{"formula": "reaction Cu(hfac)(vtms)* + H* → Cu(vtms)* + Hhfac* on Al/Cu-terminated θ-CuAl2(101)", "case": "Hhfac: hexafluoroacetylacetone (enol), hfac: hexafluoroacetylacetonate, vtms: vinyltrimethylsilane, SiC5H12", "xc": "harmonic transition-state theory on optB88-vdW//rev-vdW-DF2", "remark": "the same calculation in rev-vdW-DF2 missed its lab check on barriers; only an estimate, as no saddle converged", "log10 of the forward rate constant in s⁻¹ (200 °C, per site at unit coverages)": 4.9, "log10 of the forward rate constant in s⁻¹ (300 °C, per site at unit coverages)": 6.4, "log10 of the forward rate constant in s⁻¹ (400 °C, per site at unit coverages)": 7.5, "log10 of the backward rate constant in s⁻¹ (300 °C, per site at unit coverages)": 7.1}
{"formula": "reaction Hf(MeCp)2(CH3)* → Hf(MeCp)2* + CH3* on Hf/N-terminated HfN(100)", "xc": "harmonic transition-state theory on rev-vdW-DF2", "remark": "this method missed its lab check on barriers", "log10 of the forward rate constant in s⁻¹ (200 °C)": 7.2, "log10 of the forward rate constant in s⁻¹ (300 °C)": 8.3, "log10 of the forward rate constant in s⁻¹ (400 °C)": 9.0, "log10 of the backward rate constant in s⁻¹ (300 °C, per site at unit coverages)": 5.8}
{"formula": "SiH₃CH₃(ads) → CH₃(ads) + SiH₃(ads) on NbSi₂(101̄2) (Si termination, Br precoverage 6.5 nm⁻²)", "case": "1.53 nm² cell", "xc": "harmonic transition-state theory on rev-vdW-DF2", "remark": "this method missed its lab check on clean surfaces' barriers; the surface itself rearranges; an adsorbed state may be short-lived; the layer rearranges into a higher form than its reference, and a lower one may exist", "log10 of the forward rate constant in s⁻¹ (200 °C)": -7.2, "log10 of the forward rate constant in s⁻¹ (300 °C)": -4.2, "log10 of the forward rate constant in s⁻¹ (400 °C)": -2.1}
{"formula": "the reaction Al(CH3)2F* → Al(CH3)F* + CH3* on Al/Ru-terminated RuAl(110)", "xc": "harmonic transition-state theory on RPBE//rev-vdW-DF2", "log10 of the forward rate constant in s⁻¹ (200 °C)": 12.2, "log10 of the forward rate constant in s⁻¹ (300 °C)": 12.2, "log10 of the forward rate constant in s⁻¹ (400 °C)": 12.2, "log10 of the backward rate constant in s⁻¹ (300 °C, per site at unit coverages)": 11.7, "log10 of the reaction probability per collision from the gas (300 °C)": -0.1}
{"formula": "reaction Ta(Cp)* → Ta* + (Cp)* on Si-terminated TaSi2(10-12) precovered with 15.7 Si per nm²", "case": "1.53 nm² cell", "xc": "harmonic transition-state theory on rev-vdW-DF2", "remark": "this method missed its lab check on clean surfaces' barriers; the surface itself rearranges; the layer has a lower arrangement that the search missed; the layer is metastable; DFT didn't follow the whole path", "log10 of the forward rate constant in s⁻¹ (200 °C)": -23.3, "log10 of the forward rate constant in s⁻¹ (300 °C)": -16.9, "log10 of the forward rate constant in s⁻¹ (400 °C)": -12.4}
{"formula": "surface reaction SiHCl₃(ads) → SiHCl₂(ads) + Cl(ads) on Ni/Si-terminated NiSi(111) initially covered with CH₂CHCH₂ at 1.7 per nm²", "case": "1.16 nm² cell", "xc": "harmonic transition-state theory on optB88-vdW//rev-vdW-DF2", "remark": "the same calculation in rev-vdW-DF2 missed its lab check on clean surfaces' barriers; the saddle is mainly another motion than the bond's breaking", "log10 of the forward rate constant in s⁻¹ (200 °C)": 8.8, "log10 of the forward rate constant in s⁻¹ (300 °C)": 9.3, "log10 of the forward rate constant in s⁻¹ (400 °C)": 9.6, "log10 of the backward rate constant in s⁻¹ (300 °C, per site at unit coverages)": -3.5}
{"formula": "reaction Rh(hfac)(CO)2* → Rh(CF3C(O)CC(CF3)O)(CO)2* + H* on Rh(211) precovered with 1.1 hfac per nm²", "case": "1.78 nm² cell, hfac: hexafluoroacetylacetonate", "xc": "harmonic transition-state theory on optB88-vdW//rev-vdW-DF2", "remark": "the same calculation in rev-vdW-DF2 missed its lab check on clean surfaces' barriers; a lower path, on which other bonds change too, may exist; may be too fast, as any rise to the separated fragments isn't counted", "log10 of the forward rate constant in s⁻¹ (200 °C)": -4.8, "log10 of the forward rate constant in s⁻¹ (300 °C)": -1.5, "log10 of the forward rate constant in s⁻¹ (400 °C)": 0.8, "log10 of the reaction probability per collision from the gas (300 °C, if the layer doesn't block it)": 0.0}
{"formula": "reaction Ru(Me-amd)2(CO)2* → Ru(CH3NC(CH3)NCH2)(Me-amd)(CO)2* + H* on Ru(10-15) precovered with 11.8 H per nm²", "case": "1.69 nm² cell, Me-amd: N,N'-dimethylacetamidinate", "xc": "harmonic transition-state theory on optB88-vdW//rev-vdW-DF2", "remark": "the same calculation in rev-vdW-DF2 missed its lab check on clean surfaces' barriers; an adsorbed state may be short-lived; may be too fast, as any rise to the separated fragments isn't counted", "log10 of the forward rate constant in s⁻¹ (200 °C)": 5.1, "log10 of the forward rate constant in s⁻¹ (300 °C)": 6.6, "log10 of the forward rate constant in s⁻¹ (400 °C)": 7.7}